DFT results

GGA-PBE predicts that AlYO3 [#155] (remark: without LO-TO splitting) has an ω_max(Γ) of 679 cm⁻¹.
SevenNet-0 (machine-learned potential) gives Zr2CaPbO6 [#123] a volume of 14.6 Å³ per atom.
RPBE predicts that PtAu4 [Im-3m] has a formation energy per atom of 0.30 eV per atom.
GGA-PBE gives Pd3Fe2Mn [#123] (under +3% shear between [001] and [100]) a density of states within about 0.2 eV of the Fermi energy of 0.724 states/eV per atom, a spin polarisation of the electronic states near the Fermi level of -61.55 %, a max. atomic spin moment m_s of 3.798 μB, a total energy per atom referenced to zero strain of 3.526 meV atom⁻¹ and a τ_shear of 2.651 GPa.
Measurements on Cu (Fm-3m) find a transverse speed of sound of 2243 m/s, or 2.243 km/s (polycrystal, unstressed, polarized parallel to later stress axis, EMAR) and a Debye temperature of 315 K (fcc, 298 K). PBE+D3(BJ) gives Cu a transverse wave speed c_T in a polycrystalline solid of 2.603 km s⁻¹ and a Debye temperature from elastic constants of 386.0 K.
DFT-LDA predicts that GeSi11 [#156] has a m_e* of 0.27 m_e.
r²SCAN gives TlSe-type GaInSe2 (-4.5% biaxial strain in (100), no Poisson relaxation) a total energy per atom referenced to zero strain of 32.00 meV atom⁻¹ and a mean in-plane stress (negative in compression) of -4.729 GPa.
GGA-PBE predicts that MoRu4NbC6 [#187] (uniaxial strain ε = +4.5% along [0001]) has a density of states within about 0.4 eV of the Fermi energy of 0.550 states/eV per atom.
r²SCAN gives BaNbS3 [P63/mmc] a density of states within about 0.2 eV of the Fermi energy of 0.296 states/eV per atom, a Voigt–Reuss–Hill shear modulus of 12.33 GPa, a modulus of elasticity (Hill average) of 34.32 GPa, a C11 of 85.71 GPa, a C12 of 35.10 GPa and a C13 of 22.42 GPa.
r²SCAN predicts that GeBi4Te7 [#164] (under 2 GPa pressure) has a directional harmonic mean hole mass ⟨1/m_h*⟩⁻¹ of 0.047 m_e.
PET-MAD-S 1.6 (machine-learned potential) gives Cu2CdSnO4 [C2/m] (-2% biaxial strain in the (001) plane) a total energy per atom referenced to zero strain of 8.209 meV atom⁻¹ and a mean in-plane stress (negative in compression) of -4.636 GPa.
HSE06@PBE predicts that ZnCd2PbSe4 [#156] (under 4.5 GPa pressure) has a calculated minimum vertical band gap of 1.842 eV.
rSCAN predicts that 4H-ZnS [#186] (initialized in form 2 of P63mc) (remark: doubtful: it includes the strain energy of another functional's geometry) has an energy relative to the P63mc (form 1) phase of 0.89 meV atom⁻¹.
GGA-PBEsol predicts that Ta4BC [#97] has a formation energy per atom of -0.37 eV per atom.
MACE-MPA-0 (machine-learned potential) gives Hf2ZrSiS8 [Cm] a formation energy per atom of -1.12 eV per atom.
GGA-PBEsol predicts that CaI2 [#58] (+1.6% [010] uniaxial strain, lateral dimensions fixed) has a calculated minimum vertical band gap of 3.340 eV.